Calculated properties

A surface Cu atom (bonded to 7 Cu, and to Al of the adsorbate; level with the adsorbate-free surface's top heavy atom; one of 2 alike) beside the adsorbed product of the step AlMe3 → AlMe2* + Me* on bare Cu(110) (coverage 0.93 per nm²) was studied in r2SCAN on r2SCAN+rVV10 geometries (remark: the product may have lower forms), where its Bader charge of Cu (ground state) equals 0.00 e, its Bader charge of Cu (with the core hole, counting its charge) equals 0.49 e and its range of the initial-state Cu 2p3/2 shifts over the like atoms (highest less lowest) equals 0.12 eV.